Task: estimate the PET-OMat-S+D3(BJ) (machine-learned potential) result for triclinic Zn$_4$SnGe$_3$N$_8$ in P1, triclinic.
Answer: formation energy -0.27 eV per atom

Task: estimate the HSE06 hybrid DFT result for a (101) slab of tetragonal Pt$_5$Zn in P4/mmm, tetragonal (10.7 Å film) (remark: doubtful: it includes the strain energy of another functional's geometry).
Answer: surface energy 1.66 J/m²